ωB97M-V//ωB97X-D3(BJ) predicts that the gas-phase dissociative ionization e⁻ + SiCl4(PMe3) → SiCl3(PMe3)⁺ + Cl + 2 e⁻ (remark: not checked against measurements) has a thermochemical threshold at 0 K of 9.01 eV. r2SCAN-D4//ωB97X-D3(BJ) gives the gas-phase ion-pair formation e⁻ + SnCl2(OiPr) → SnCl(OiPr)⁺ + Cl⁻ + e⁻ (remark: not checked against measurements) a thermochemical threshold at 0 K of 7.32 eV. B2GP-PLYP-D3(BJ)//ωB97X-D3(BJ) gives the gas-phase dissociative ionization e⁻ + GeEt3 → GeEt2⁺ + C2H5 + 2 e⁻ (remark: not checked against measurements) a thermochemical threshold at 0 K of 9.47 eV. ωB97M-V//ωB97X-D3(BJ) gives WCl4(OH2)⁺ formation from gas-phase WOCl4(OH2) (e⁻ + WOCl4(OH2) → WCl4(OH2)⁺ + O + 2e⁻) (remark: not checked against measurements) a thermochemical threshold at 0 K of 13.55 eV. r2SCAN-D4//ωB97X-D3(BJ) gives the gas-phase dissociative ionization e⁻ + Mo(CO)4(SMe2) → Mo(CO)4 + Me2S⁺ + 2 e⁻ (remark: not checked against measurements) a thermochemical threshold at 0 K of 9.83 eV. CCSD(T)//ωB97X-D3(BJ) gives the gas-phase dissociative ionization e⁻ + dmbd → CH3C(CH2)C(CH2)2 + H⁺ + 2 e⁻ (parent molecule: 2,3-dimethyl-1,3-butadiene) a thermochemical threshold at 0 K of 17.46 eV. B2GP-PLYP-D3(BJ)//ωB97X-D3(BJ) predicts that the gas-phase dissociative ionization e⁻ + InMe3(CO) → InMe3⁺ + CO + 2 e⁻ (remark: not checked against measurements) has a thermochemical threshold at 0 K of 8.15 eV. PBE0-D3(BJ)//ωB97X-D3(BJ) gives the gas-phase ion-pair formation e⁻ + GeH3(NHMe) → GeH2(NHMe)⁺ + H⁻ + e⁻ (remark: not checked against measurements) a thermochemical threshold at 0 K of 9.30 eV.